Computed values

Calculations on solid Cr(C9H10S)(CO)3 (C9H10S has SMILES CC1SCc2ccccc21) (molecular crystal, space group P21, 2 formula units per primitive cell) with rev-vdW-DF2 yield a mean Cr-C bond length of 2.089 Å, a shortest intermolecular d(O···H) of 2.31 Å, a shortest intermolecular d(C···H) of 2.74 Å, a shortest intermolecular d(O···C) of 3.04 Å and a shortest intermolecular d(Cr···C) of 4.14 Å.
Calculations on an O atom (bonded to 1 In and 2 Ga; 2.85 Å from the defect) at an O vacancy holding two H (charge +2; as one H on metal and a hydroxyl; the missing O was bonded to 2 In and 2 Ga; nearest metals Ga at 1.8 Å, In at 2.4 Å, Ga at 2.4 Å, In at 2.4 Å and Ga at 3.4 Å) in non-crystalline In-Ga oxide of metal composition In:Ga = 3:1 with LAK on r²SCAN geometries (remark: such values missed their lab check; a learned potential made the glass) yield an oxygen-17 quadrupolar coupling C_Q of 3.13 MHz.